Computed values

formula, system, theory, remark, d(Si–C) of the reacting pair at the TS [Å], d(Hf–O) of the reacting pair at the TS [Å], d(Si–O) of the reacting pair at the TS [Å], d(Hf–C) of the reacting pair at the TS [Å]
amorphous SiO2 with 4.1 OH/nm², "reaction O-[C3H9Si]* + HfCp2Me2 → O-Hf(C5H5)2Me* + [C3H9Si]Me (HfCp2Me2 = bis(cyclopentadienyl)dimethylhafnium) at a full inhibitor layer of (dimethylamino)trimethylsilane (bound by SiMe3(NMe2) + H* → SiC3H9* + C2H7N; 2.8 per nm²), less one molecule per cell,, 1.45 nm² of surface per supercell", r2SCAN+rVV10, an unconfirmed saddle; one patch of a glass that a learned potential made; the slab has a lower form, 2.18, 4.74, 1.90, 2.37